YScO2 [R-3m], (01-12)-oriented surface
functional: r2SCAN
work function Φ: 2.34 eV

MgAg5Al2 [Immm]
functional: r2SCAN
ΔE_f: 0.00 eV/atom

LaPd5 [P6/mmm], (11-20)-oriented surface
functional: r2SCAN
surface formation energy: 1.41 J/m²

L10 PdZn [P4/mmm]
functional: r2SCAN
width of the photon-energy interval showing hyperbolic behaviour: 0.00 eV
C*: 8
lightness in CIE L*a*b* colour space: 80
CIELAB a*: 1
CIE 1976 colour parameter b*: 8
minimum plasma frequency over polarization directions: 6.38 eV

filled skutterudite SrRu4Sb12, (110)-oriented surface
functional: r2SCAN
surface formation energy: 0.98 J/m²

PrMgSn [I4/mmm]
functional: r2SCAN
V/N: 27.9 A^3/atom

Zr3NbC4 [R-3m]
functional: r2SCAN
superconducting gap variation across the Fermi surface (r2SCAN, SOC-corrected where applicable): 30 %
defect-free London length λ_L calculated with r2SCAN, including the spin-orbit correction if any: 59 nm
r2SCAN superconducting coherence length in the clean limit, including any spin-orbit correction: 98 nm
r2SCAN λ⟨ω²⟩ with spin-orbit correction where applied: 1135 meV²
logarithmic average phonon frequency ω_log: 30.6 meV

RbIF4 [I4/mcm]
functional: HSE06
calculated lowest direct bandgap: 4.62 eV

MgNiAs2O7 [P2_1/c]
functional: r²SCAN+U
V/N: 12.1 A^3/atom

In3Se4 [R-3m], wavelength: 633, thickness: 10
functional: PBEsol, for the best-conducting or the mean polarisation
ħω at interband Im ε = 1 (best-conducting or mean polarization): 0.93 eV

Ti4Ir3 [P-1], (21-1)-oriented surface
functional: r2SCAN
work function Φ: 4.35 eV

CdZnSn2Sb4 [I-4], gap: own, wavelength: 193, period: 100, width: 30, height: 150
functional: r²SCAN+rVV10, with independent particles
thin-film refractive index (n) at λ = 193 nm: 0.85
k_film(193 nm): 2.11

stannite Ag2CdGeSe4 [I-42m]
functional: r²SCAN+rVV10
ΔE_f: -0.34 eV/atom

SrAs2P [C2/m]
functional: Boltzmann equation in r²SCAN+rVV10
remark: without scattering by electrons
ratio of maximum to minimum directional lattice thermal conductivity at room temperature from the Boltzmann transport equation with the r2SCAN functional: 2.01
smallest principal value of the lattice thermal conductivity tensor at room temperature from the Boltzmann transport equation with r²SCAN: 2.06 W/mK
average κ_lat (r2SCAN+vdW, 300 K): 3.08 W/mK

CuPt-ordered Ga0.5Al0.5As [R3m]
functional: G0W0 from r²SCAN (with r²SCAN's spin-orbit coupling added)
calculated smallest direct gap from G0W0 with spin-orbit coupling: 1.88 eV
smallest vertical gap minus band gap by single-shot GW including spin-orbit effects: 0.00 eV

C14 MoBe2 [P6_3/mmc], (10-11)-oriented surface
functional: r²SCAN+rVV10
surface formation energy: 3.61 J/m²

CsTiVF6 [Imma]
functional: HSE06, on the structure from r²SCAN+U, of the electrons alone, at long wavelengths
birefringence: 0.032
refr. index: 1.531

Sr2Fe(CN)2 [Ibam]
functional: r2SCAN
theoretical density: 4.70 g/cc
formation energy with respect to competing phases: 9 meV atom⁻¹
E_coh per atom: 5.33 eV/atom

Hf3Ni4Si4 [Immm]
functional: r2SCAN
bulk elastic modulus: 189 GPa

SrP2 [P2_1/c]
functional: r²SCAN+rVV10
magnetic moment: 0.00 Bohr magnetons per atom

Mg2MnF6 [P-31m]
functional: Boltzmann equation in r²SCAN
remark: without scattering by spins
ratio of maximum to minimum directional lattice thermal conductivity at room temperature from the Boltzmann transport equation with the r2SCAN functional: 1.28
smallest principal value of the lattice thermal conductivity tensor at room temperature from the Boltzmann transport equation with r²SCAN: 6.77 W/mK
isotropic average of the lattice thermal conductivity at room temperature at the r2SCAN level: 8.01 W/mK

barium tetratitanate [Pmmn]
functional: r2SCAN
percentage of the positive CTE contribution offset by negative-Grüneisen modes at room temperature (r2SCAN): 4 %
r2SCAN full-QHA average linear CTE at room temperature: 8.5 ppm/°C
average αK_T from 300 to 1000 K calculated with r²SCAN: 4.17 MPa/K
lab value: linear thermal expansion coefficient 8.3 10⁻⁶/K (ceramic, substrate, typical value)

defect chalcopyrite ZnGa2Se4 [I-4]
functional: Slack's formula on r²SCAN's elastic constants
lattice thermal conductivity at room temperature from the Slack model: 5.31 W/mK

MnP-type iridium monosilicide
functional: r2SCAN
G: 96 GPa
E: 252 GPa

SrPt(BO3)2 [R-3]
functional: r2SCAN
G: 49 GPa
E: 130 GPa

MnFe4Ge3 [Pm]
functional: r2SCAN
maximum magnetic moment on an individual atom: 3.53 μ_B
μ_0M_s: 0.00 T
Fermi-level spin polarization magnitude: 0.00 %
magnetic energy difference ΔE = E_other − E_FM (lowest-energy other order): -9 meV per magnetic atom

Lu3CuO6 [P-1]
functional: Boltzmann equation in r²SCAN+U
relative contribution of phonon coherences to the lattice thermal conductivity at room temperature (BTE, r2SCAN+U): 4.21 %
mean relative phonon linewidth at room temperature (BTE, r2SCAN+U): 2.70 %
average lattice thermal conductivity at room temperature from the Boltzmann transport equation with r2SCAN+U: 7.66 W/mK

CaGe2O5 [Pbam]
functional: r²SCANh
remark: without LO-TO splitting
highest Γ-point phonon frequency: 811 cm-1

silver aluminate [Pna2_1], gap: HSE06, wavelength: 589, thickness: 500
functional: an independent-particle absorption spectrum (r²SCAN, shifted to HSE06's gap)
calculated energy of the absorption threshold above the fundamental gap: 0.47 eV
RI at 589 nm: 1.94
optical birefringence at 589 nm: 0.012

Cu2CdIn2Se5 [Cm]
functional: PBEsol with ACBN0's U's
calculated ACBN0 band gap: 0.16 eV

LuWO4 [P-1]
functional: r²SCAN+U+rVV10
ΔE_f: -2.87 eV/atom

niobium pentoxide [Cmmm]
functional: HSE06
calculated lowest direct bandgap: 3.56 eV
lab value: Nb2O5 (orthorhombic, Pbam): band gap 3.5 eV